At the r²SCAN level, an In atom (with a share of the trapped electrons; neighbours O at 2.14, 2.19 and 2.25 Å; nearest metal In at 2.97 Å; 1.51 Å from the defect) at an O vacancy (charge 0; the missing O was bonded to 3 In and 1 Ga; nearest metals In at 1.5 Å, In at 2.1 Å, Ga at 2.5 Å, In at 2.8 Å and Ga at 3.5 Å) in a-InGaZnO4 (remark: a learned potential made the glass) shows a gain of s electrons in the atom's sphere (relative to the same atom without the defect) of 0.26.
According to r²SCAN, a Zn atom (with a share of the trapped electrons; neighbours O at 2.02, 2.03 and 2.22 Å; nearest metal Zn at 2.36 Å; 3.41 Å from the defect) at interstitial H (charge -1; as a hydroxyl; nearest metals Zn at 2.5 Å, Zn at 2.5 Å, Zn at 2.6 Å, Zn at 2.8 Å and Zn at 3.0 Å) in amorphous phase of In-Ga-Zn-O with 1:3:6 cation stoichiometry (remark: a learned potential made the glass; it may ionize in a larger cell; metals trap two of the electrons, and in HSE06 such forms are almost never as stable as charge +1) has a gain of s electrons in the atom's sphere (relative to the same atom without the defect) of 0.08.